Simulation summary

According to DFT-r2SCAN, BaRh3Pb6 (Cmcm) has a mass density of 10.88 g/cc, an energy relative to competing phases of -26 meV/atom, an E_coh per atom of 3.86 eV/atom and a DOS(EF) of 0.42 per eV per atom.

According to r2SCAN+U, Li2FeO3 (Cc) has a mass density of 3.90 g/cc and an energy relative to competing phases of 5 meV/atom.